Calculated properties

Formula  Symmetry  System  Theory  Remark  Smallest-magnitude principal value of the ¹³⁹La hyperfine tensor [MHz]  Middle eigenvalue of the ¹³⁹La hyperfine interaction tensor (ordered by absolute value) [MHz]  Lanthanum-139 principal hyperfine constant A_zz (largest in magnitude) [MHz]
hexagonal lanthana  P-3m1  N on the O site complexed with N on the O site, charge +1, spin 1/2, on the O site with 6 La at a mean 2.73 Å and the O site with 4 La at a mean 2.39 Å, about Cs symmetry, nucleus: La with 6 O at 2.33 to 2.86 Å and 2 N at 2.50 to 2.94 Å, 2.94 Å from the atom with the most spin  HSE06  this charge is never the stable one; the isotropic part lacks core polarization  5.30  8.19  50.9